{"compound": "F-43m AlSb containing 2.7×10²⁰ cm⁻³ of Si_Al defects (1.56% of Al sites)", "system": "regular array of uncharged dopant atoms, r2SCAN+rVV10-optimized cell of the undoped host, spin-orbit effects omitted", "method": "LAK on r2SCAN geometries", "remark": "not checked against measurements", "calculated centre of gravity of the impurity band in the band gap above the top of the valence band [eV]": 1.56, "calculated lower edge of the in-gap impurity band relative to the VBM [eV]": 1.29, "calculated upper edge of the in-gap impurity band relative to the VBM [eV]": 1.65, "degree of filling of the impurity band in the forbidden gap [%]": 50, "fraction of the in-gap impurity band localized on Si [%]": 17, "percentage of the dopant-induced band in the gap residing on the atoms next to silicon [%]": 40}
{"compound": "MoSe2 (2H polytype, P63/mmc) containing 6.7×10²⁰ Ge atoms per cm³ on 2.08% of its Se lattice sites", "system": "layered bulk, neutral dopants in a periodic supercell, undoped r2SCAN+rVV10 lattice parameters, without SOC", "method": "LAK on r2SCAN+rVV10 geometries", "remark": "not checked against measurements; the valence band edge is ill-defined", "calculated centre of gravity of the impurity band in the band gap above the top of the valence band [eV]": 0.46, "calculated lower edge of the in-gap impurity band relative to the VBM [eV]": 0.40, "calculated upper edge of the in-gap impurity band relative to the VBM [eV]": 0.57, "degree of filling of the impurity band in the forbidden gap [%]": 0.0, "fraction of the in-gap impurity band localized on Ge [%]": 28, "percentage of the dopant-induced band in the gap residing on the atoms next to germanium [%]": 26}
{"compound": "Te-doped diamond (Fd-3m) with [Te] = 1.4×10²¹ cm⁻³ (0.781 at.% on C sites)", "system": "non-SOC calculation, ordered array of charge-neutral dopants, undoped r2SCAN cell parameters, dopant point group 3m", "method": "HSE06 on r2SCAN geometries", "remark": "not checked against measurements; another form is close in energy, and other methods may prefer it", "calculated centre of gravity of the impurity band in the band gap above the top of the valence band [eV]": 4.08, "calculated lower edge of the in-gap impurity band relative to the VBM [eV]": 3.80, "calculated upper edge of the in-gap impurity band relative to the VBM [eV]": 4.20, "degree of filling of the impurity band in the forbidden gap [%]": 100, "fraction of the in-gap impurity band localized on Te [%]": 37, "percentage of the dopant-induced band in the gap residing on the atoms next to tellurium [%]": 32}
{"compound": "cubic BN (F-43m) with Zn on 6.25% of the B sites (5.3×10²¹ cm⁻³)", "system": "periodic array of neutral dopants, at the undoped r2SCAN lattice, no spin-orbit coupling", "method": "HSE06 on r2SCAN geometries", "remark": "not checked against measurements; its carriers are neither clearly free nor bound; the valence band edge is ill-defined", "calculated centre of gravity of the impurity band in the band gap above the top of the valence band [eV]": 0.18, "calculated lower edge of the in-gap impurity band relative to the VBM [eV]": -0.22, "calculated upper edge of the in-gap impurity band relative to the VBM [eV]": 0.63, "degree of filling of the impurity band in the forbidden gap [%]": 61, "fraction of the in-gap impurity band localized on Zn [%]": 16, "percentage of the dopant-induced band in the gap residing on the atoms next to zinc [%]": 41}
{"compound": "crystalline InGaZnO4 (R3m) at a substitutional Sb doping level of 1.4×10²¹/cm³ (Zn-site fraction 11.1%)", "system": "crystalline, Ga and Zn in distinct layers, ordered neutral dopants, lattice constants fixed at pristine r2SCAN values, dopant site symmetry m, SOC neglected", "method": "TASK on r2SCAN geometries", "remark": "not checked against measurements; another form is close in energy, and other methods may prefer it", "calculated centre of gravity of the impurity band in the band gap above the top of the valence band [eV]": 1.45, "calculated lower edge of the in-gap impurity band relative to the VBM [eV]": 1.19, "calculated upper edge of the in-gap impurity band relative to the VBM [eV]": 1.52, "degree of filling of the impurity band in the forbidden gap [%]": 100, "fraction of the in-gap impurity band localized on Sb [%]": 30, "percentage of the dopant-induced band in the gap residing on the atoms next to antimony [%]": 51}
{"compound": "2H-MoTe2 (P63/mmc) with 6.25% of the Te atoms replaced by I (1.6×10²¹ cm⁻³)", "system": "bulk layered, fixed cell of the undoped crystal (r2SCAN+rVV10), periodic neutral dopants, 3m site, SOC excluded", "method": "HSE06 on r2SCAN+rVV10 geometries", "remark": "not checked against measurements; another form is close in energy, and other methods may prefer it; its carriers are neither clearly free nor bound", "calculated centre of gravity of the impurity band in the band gap above the top of the valence band [eV]": 0.98, "calculated lower edge of the in-gap impurity band relative to the VBM [eV]": 0.59, "calculated upper edge of the in-gap impurity band relative to the VBM [eV]": 1.62, "degree of filling of the impurity band in the forbidden gap [%]": 32, "fraction of the in-gap impurity band localized on I [%]": 2, "percentage of the dopant-induced band in the gap residing on the atoms next to iodine [%]": 66}
{"compound": "crystalline InGaZnO4 (R3m) at a substitutional Sb doping level of 3.1×10²¹/cm³ (Zn-site fraction 25%)", "system": "crystal whose Ga and Zn sit in distinct layers, charge-neutral dopants in a periodic supercell, lattice of the undoped host from r2SCAN, local symmetry 1, spin-orbit omitted", "method": "LAK on r2SCAN geometries", "remark": "not checked against measurements; the host is distorted throughout the cell; another form is close in energy, and other methods may prefer it; the valence band edge is ill-defined", "calculated centre of gravity of the impurity band in the band gap above the top of the valence band [eV]": 0.89, "calculated lower edge of the in-gap impurity band relative to the VBM [eV]": 0.34, "calculated upper edge of the in-gap impurity band relative to the VBM [eV]": 1.09, "degree of filling of the impurity band in the forbidden gap [%]": 100, "fraction of the in-gap impurity band localized on Sb [%]": 28, "percentage of the dopant-induced band in the gap residing on the atoms next to antimony [%]": 54}